Calculated properties

HSE06 on r2SCAN+rVV10 geometries run on HfO2:Sc (Pca2₁, 6.25% cation-site substitution, 1.56% of O sites vacant for charge balance), clamped to the polar phase's (001) plane at -3% biaxial strain, in its own lowest orientation, one quasi-random Hf30Sc2O63 cell (remark: not checked against measurements) finished: calculated band gap E_g (counting any defect levels) = 5.1 eV
HSE06 on r2SCAN+rVV10 geometries run on polar orthorhombic (Pca21) ZrO2 with Gd on 6.25% of the cation sites and compensating vacancies on 1.56% of the O sites, clamped to the polar phase's (111) plane at -2% biaxial strain, in its own lowest orientation, one quasi-random Zr30Gd2O63 cell (remark: not checked against measurements; the best-oriented polar phase is strongly distorted; 4f levels left out) finished: calculated band gap E_g (counting any defect levels) = 5.3 eV
HSE06 on r2SCAN+rVV10 geometries run on bilayer of MoSSe (S-Mo-Se from the bottom) on MoSSe (Se-Mo-S from the bottom) in AbA BaB stacking, sites lettered from the bottom, anions in capitals (remark: not checked against measurements) finished: calculated band gap E_g = 1.5 eV
PBEsol run on antipolar orthorhombic (Pbca) ZrO2 with Mg on 3.12% of the cation sites and compensating vacancies on 1.56% of the O sites, clamped to the polar phase's (111) plane at +3% biaxial strain, in its own lowest orientation, one quasi-random Zr31MgO63 cell (remark: not checked against measurements) finished: calculated band gap E_g (counting any defect levels) = 3.5 eV
HSE06 on r2SCAN+rVV10 geometries run on Mg-substituted m-phase Hf0.5Zr0.5O2 (P21/c) with a Mg cation fraction of 3.12% and a compensating O-vacancy fraction of 1.56%, clamped to the polar phase's (111) plane at -1% biaxial strain, in its own lowest orientation, one quasi-random Zr16Hf15MgO63 cell (remark: not checked against measurements; the monoclinic phase is strongly distorted) finished: calculated band gap E_g (counting any defect levels) = 5.5 eV
HSE06 on r2SCAN+rVV10 geometries run on layered hexagonal Al0.75Sc0.25N, held flat, with Ge substituted on 12.5% of cation sites and 4.17% of cation sites left vacant for charge compensation, stress-free, one quasi-random Al28Sc12Ge6N48 cell (remark: this method missed its lab check) finished: calculated band gap E_g (counting any defect levels) = 3.4 eV
HSE06 on r2SCAN+rVV10 geometries run on wurtzite-type AlN with lutetium substituted on 16.7% of the cation sites, (0001) film at +3% biaxial strain, one quasi-random Al40Lu8N48 cell, lowest unconstrained path found for polarization reversal in 48 formula units finished: calculated band gap E_g (at the transition state) = 4.0 eV
LDA run on tetragonal P42/nmc HfO2 with Al substituting 6.25% of the cation sites and charge-compensating vacancies on 1.56% of the O sites, clamped to the polar phase's (001) plane at 0% biaxial strain, in its own lowest orientation, one quasi-random Hf30Al2O63 cell (remark: not checked against measurements; the tetragonal cell is distorted, and is tetragonal only on average) finished: calculated band gap E_g (counting any defect levels) = 4.1 eV
PBEsol run on tetragonal P42/nmc Hf0.5Zr0.5O2 with Sr substituting 3.12% of the cation sites and charge-compensating vacancies on 1.56% of the O sites, clamped to the polar phase's (001) plane at -3% biaxial strain, in its own lowest orientation, one quasi-random Zr16Hf15SrO63 cell (remark: not checked against measurements) finished: calculated band gap E_g (counting any defect levels) = 4.0 eV
HSE06 on r2SCAN+rVV10 geometries run on tetragonal P42/nmc Hf0.5Zr0.5O2 with Gd substituting 6.25% of the cation sites and charge-compensating vacancies on 1.56% of the O sites, clamped to the polar phase's (001) plane at -1% biaxial strain, in its own lowest orientation, one quasi-random Hf15Zr15Gd2O63 cell (remark: not checked against measurements; the tetragonal cell is distorted, and is tetragonal only on average; 4f levels left out) finished: calculated band gap E_g (counting any defect levels) = 5.7 eV
PBEsol run on Hf0.5Zr0.5O2 in the tetragonal P42/nmc phase with 12.5% scandium and 12.5% tantalum substitution on the cation sublattice, stress-free, one quasi-random Hf12Zr12Sc4Ta4O64 cell (remark: not checked against measurements) finished: calculated band gap E_g (counting any defect levels) = 3.9 eV
HSE06 on r2SCAN+rVV10 geometries run on wurtzite-type GaN with scandium substituted on 8.33% of the cation sites, (0001) film at +3% biaxial strain, one quasi-random Ga44Sc4N48 cell, uniform polarization reversal through the layered hexagonal structure finished: calculated band gap E_g (at the transition state) = 2.9 eV
HSE06 on r2SCAN+rVV10 geometries run on Hf0.5Zr0.5O2:Mn (Pca2₁, 6.25% cation-site substitution, 3.12% of O sites vacant for charge balance), stress-free, one quasi-random Hf15Zr15Mn2O62 cell, uniform polarization reversal with the polar and spacer layers swapping roles finished: calculated band gap E_g (at the transition state) = 3.9 eV
r2SCAN+rVV10 run on m-phase Hf0.5Zr0.5O2 (P21/c) containing yttrium at 3.12% and tantalum at 3.12% of all cations, stress-free, one quasi-random Hf15Zr15YTaO64 cell (remark: not checked against measurements) finished: calculated band gap E_g (counting any defect levels) = 4.1 eV
LDA run on antipolar orthorhombic (Pbca) Hf0.5Zr0.5O2 doped with 3.12 cat.% Ca, charge-compensated by oxygen vacancies on 1.56% of the O sites, clamped to the polar phase's (111) plane at +3% biaxial strain, in its own lowest orientation, one quasi-random Zr16Hf15CaO63 cell (remark: not checked against measurements) finished: calculated band gap E_g (counting any defect levels) = 3.7 eV
HSE06 on r2SCAN+rVV10 geometries run on ZrO2:Sc (Pca2₁, 6.25% cation-site substitution, 1.56% of O sites vacant for charge balance), (111) film at -2% biaxial strain, one quasi-random Zr30Sc2O63 cell, uniform polarization reversal through the tetragonal structure finished: calculated band gap E_g (at the transition state) = 5.3 eV